DD-PBE0 on HSE06 geometries predicts that P on Ga's site in zinc-blende GaAs [F-43m] (charge +1, spin 1/2, about C3v symmetry, nucleus: As with 1 P at 2.46 Å and 3 Ga at 2.48 to 2.49 Å, with the most spin, mean of 3 alike) (remark: the isotropic part lacks core polarization) has a Fermi contact hyperfine constant of ⁷⁵As of 224 MHz and a b(⁷⁵As) (anisotropic hf term, A∥ = a + 2b) of 47.1 MHz.